{"formula": "HZO", "sg": "Pc", "case": "interstitial H atom adjacent to a F atom occupying an O lattice site (Hᵢ–F_O), polar orthorhombic phase, Hf and Zr in alternate (001) planes, charge -1, spin 1/2, on the O site with 1 Hf and 2 Zr at a mean 2.11 Å, about C1 symmetry, nucleus: Zr with 6 O at 2.12 to 2.48 Å, 1 F at 2.15 Å and 1 H at 2.16 Å, with the most spin", "xc": "DD-PBE0 on HSE06 geometries", "remark": "not checked against measurements; this charge is never the stable one", "⁹¹Zr quadrupole coupling constant C_Q [MHz]": 32.9}